First-principles data

freestanding Hf0.5Zr0.5O2 membrane with (-111) faces and 6 cation layers, derived from the monoclinic P21/c polymorph, alternating Hf/Zr cation planes, unpassivated, 2 Ga_Hf + 1 V_O per 44 Å² surface cell, dopants in the top cation layer by r2SCAN+rVV10 (remark: not checked against measurements) → ⟨ECoN⟩ of Ga 3.95, average bond length around gallium 1.878 Å, average Bader effective charge of Ga 1.90 e, minimum Ga–Ga separation 3.43 Å, shortest Ga–V_O distance 2.13 Å, bond-vector change averaged over bonds far from the dopants 0.00 Å